{"formula": "α-cristobalite SiO₂(101) surface with 4.9 single silanol groups per nm²", "case": "band of the wag of NH2 bonded to Mo (one mode per cell) at the reacting site after the step O-MoOCl3* + NH3 → O-MoOCl2(NH2)* + HCl (earlier: MoOCl4 binds at O-H and loses Cl as HCl), A_cell = 1.6 nm²", "xc": "r²SCAN+rVV10", "remark": "the product may have lower forms", "fraction of the band's vibrational character from the assigned motion [%]": 46}
{"formula": "H-saturated Si(100)-2×1 (two H per dimer, one on each Si)", "case": "band of the rock of CH3 bonded to C (mixed with the symmetric Mo-N stretch of N bonded to C and Mo; the highest in wavenumber of 5 such; one mode per cell) at the reacting site after the step Si-H* + Mo(NtBu)2(NMe2)2 → Si-Mo(NtBu)2(NMe2)* + HNMe2, A_cell = 1.2 nm²", "xc": "r²SCAN+rVV10", "remark": "the product may have lower forms", "fraction of the band's vibrational character from the assigned motion [%]": 53}